DFT results

Calculations on gaseous SeHCl (name: chlorohydridoselenium) with ωB97M-V//ωB97X-D3(BJ) yield a change in the cation's energy on relaxing from the neutral's geometry of -0.09 eV and a change in the anion's energy on relaxing from the neutral's geometry of -1.35 eV.
With ωB97M-V//ωB97X-D3(BJ), we obtain for gaseous Ru(tBu-dad) (name: (1,4-di-tert-butyl-1,4-diazabutadiene)ruthenium) (remark: a ground state's spin is unsure; spin-contaminated) a change in the cation's energy on relaxing from the neutral's geometry of -0.34 eV.
With ωB97M-V//ωB97X-D3(BJ), we obtain for gaseous ZrEtCl3 (name: trichloro(ethyl)zirconium) a change in the cation's energy on relaxing from the neutral's geometry of -0.82 eV and a change in the anion's energy on relaxing from the neutral's geometry of -0.54 eV.
Calculations on gaseous MnCl(CO)2 (name: dicarbonylchloromanganese) with ωB97M-V//ωB97X-D3(BJ) yield a change in the cation's energy on relaxing from the neutral's geometry of -0.56 eV.
With ωB97M-V//ωB97X-D3(BJ), we obtain for gaseous Zn(acac)2 (name: bis(acetylacetonato)zinc) a change in the cation's energy on relaxing from the neutral's geometry of -0.44 eV.
Calculations on gaseous HfCl2(NEt2) (name: dichloro(diethylamido)hafnium) with ωB97M-V//ωB97X-D3(BJ) yield a change in the cation's energy on relaxing from the neutral's geometry (the cation is rearranged) of -0.56 eV and a change in the anion's energy on relaxing from the neutral's geometry of -0.08 eV.
Calculations on gaseous RuOF (name: fluorooxoruthenium) with ωB97M-V//ωB97X-D3(BJ) (remark: a ground state's spin is unsure) yield a change in the cation's energy on relaxing from the neutral's geometry of -0.15 eV and a change in the anion's energy on relaxing from the neutral's geometry of -0.08 eV.
Calculations on gaseous AlMe(AsH3) (name: (arsine)(methyl)aluminium) with ωB97M-V//ωB97X-D3(BJ) yield a change in the cation's energy on relaxing from the neutral's geometry of -0.44 eV.
Calculations on gaseous Ti(OEt)4 (name: tetraethoxotitanium) with ωB97M-V//ωB97X-D3(BJ) yield a change in the cation's energy on relaxing from the neutral's geometry of -0.87 eV.
With ωB97M-V//ωB97X-D3(BJ), we obtain for gaseous Te(SiH3)Cl (name: chloro(silyl)tellurium) a change in the cation's energy on relaxing from the neutral's geometry of -0.20 eV and a change in the anion's energy on relaxing from the neutral's geometry of -1.11 eV.
With ωB97M-V//ωB97X-D3(BJ), we obtain for gaseous VCl3I (name: trichloroiodovanadium) a change in the cation's energy on relaxing from the neutral's geometry of -0.19 eV and a change in the anion's energy on relaxing from the neutral's geometry of -0.49 eV.
With ωB97M-V//ωB97X-D3(BJ), we obtain for gaseous Ti(NH2)2(NMe2) (name: diamido(dimethylamido)titanium) a change in the cation's energy on relaxing from the neutral's geometry of -0.25 eV.
With ωB97M-V//ωB97X-D3(BJ), we obtain for gaseous CrS2 (name: chromium disulfide) (remark: spin-contaminated) a change in the cation's energy on relaxing from the neutral's geometry (the cation is rearranged) of -2.36 eV and a change in the anion's energy on relaxing from the neutral's geometry of -0.27 eV.
Calculations on gaseous SnOF (name: fluorooxotin) with ωB97M-V//ωB97X-D3(BJ) (remark: a ground state's spin is unsure) yield a change in the cation's energy on relaxing from the neutral's geometry of -0.39 eV.
With ωB97M-V//ωB97X-D3(BJ), we obtain for gaseous BBr3(PMe3) (name: tribromo(trimethylphosphine)boron) a change in the cation's energy on relaxing from the neutral's geometry of -0.51 eV.
With ωB97M-V//ωB97X-D3(BJ), we obtain for gaseous TaClBr2 (name: dibromochlorotantalum) (remark: a ground state's spin is unsure) a change in the cation's energy on relaxing from the neutral's geometry of -0.28 eV and a change in the anion's energy on relaxing from the neutral's geometry of -0.23 eV.
Calculations on gaseous GaF(OH) (name: fluoro(hydroxo)gallium) with ωB97M-V//ωB97X-D3(BJ) yield a change in the cation's energy on relaxing from the neutral's geometry of -1.14 eV and a change in the anion's energy on relaxing from the neutral's geometry of -0.51 eV.
With ωB97M-V//ωB97X-D3(BJ), we obtain for gaseous RuCp(SiH3)(CO)2 (name: dicarbonyl(cyclopentadienyl)(silyl)ruthenium) a change in the cation's energy on relaxing from the neutral's geometry of -0.62 eV.
Calculations on gaseous ZrCp(NH2)3 (name: triamido(cyclopentadienyl)zirconium) with ωB97M-V//ωB97X-D3(BJ) yield a change in the cation's energy on relaxing from the neutral's geometry of -0.76 eV.
With ωB97M-V//ωB97X-D3(BJ), we obtain for gaseous SeCl(NHMe) (name: chloro(methylamido)selenium) a change in the cation's energy on relaxing from the neutral's geometry of -0.50 eV.
Calculations on gaseous [CuF]2 (name: copper monofluoride dimer) with ωB97M-V//ωB97X-D3(BJ) yield a change in the cation's energy on relaxing from the neutral's geometry of -0.94 eV and a change in the anion's energy on relaxing from the neutral's geometry of -0.16 eV.
Calculations on gaseous CrO3 (name: chromium trioxide) with ωB97M-V//ωB97X-D3(BJ) (remark: spin-contaminated) yield a change in the cation's energy on relaxing from the neutral's geometry of -0.58 eV.
Calculations on gaseous Ru(C4H6)(CO)2 (name: (butadiene)dicarbonylruthenium) with ωB97M-V//ωB97X-D3(BJ) yield a change in the cation's energy on relaxing from the neutral's geometry of -1.11 eV and a change in the anion's energy on relaxing from the neutral's geometry of -0.23 eV.
Calculations on gaseous SiH2(OMe2) (name: (dimethyl ether)dihydridosilicon) with ωB97M-V//ωB97X-D3(BJ) yield a change in the cation's energy on relaxing from the neutral's geometry of -0.76 eV.
With ωB97M-V//ωB97X-D3(BJ), we obtain for gaseous TiOF (name: fluorooxotitanium) a change in the cation's energy on relaxing from the neutral's geometry of -0.74 eV.
Calculations on gaseous SbH2 (name: antimony dihydride) with ωB97M-V//ωB97X-D3(BJ) yield a change in the cation's energy on relaxing from the neutral's geometry of 0.00 eV and a change in the anion's energy on relaxing from the neutral's geometry of 0.00 eV.
Calculations on gaseous IrBr4 (name: iridium tetrabromide) with ωB97M-V//ωB97X-D3(BJ) (remark: a ground state's spin is unsure; spin-contaminated) yield a change in the cation's energy on relaxing from the neutral's geometry of -0.41 eV and a change in the anion's energy on relaxing from the neutral's geometry of -0.98 eV.
Calculations on gaseous As(CF3)2 (name: bis(trifluoromethyl)arsenic) with ωB97M-V//ωB97X-D3(BJ) yield a change in the cation's energy on relaxing from the neutral's geometry (the cation is rearranged) of -1.21 eV and a change in the anion's energy on relaxing from the neutral's geometry of -0.20 eV.
Calculations on gaseous Ta(OMe)3 (name: trimethoxotantalum) with ωB97M-V//ωB97X-D3(BJ) yield a change in the cation's energy on relaxing from the neutral's geometry of -0.14 eV.
Calculations on gaseous AlCl(OSiMe3) (name: chloro(trimethylsiloxo)aluminium) with ωB97M-V//ωB97X-D3(BJ) yield a change in the cation's energy on relaxing from the neutral's geometry (the cation is rearranged) of -1.69 eV and a change in the anion's energy on relaxing from the neutral's geometry of -0.56 eV.
With ωB97M-V//ωB97X-D3(BJ), we obtain for gaseous Mo(NtBu)(OH) (name: (tert-butylimido)(hydroxo)molybdenum) a change in the cation's energy on relaxing from the neutral's geometry of -0.41 eV and a change in the anion's energy on relaxing from the neutral's geometry of -0.05 eV.
Calculations on gaseous Ir(EtCp)(CO)2 (name: dicarbonyl(ethylcyclopentadienyl)iridium) with ωB97M-V//ωB97X-D3(BJ) yield a change in the cation's energy on relaxing from the neutral's geometry of -0.31 eV.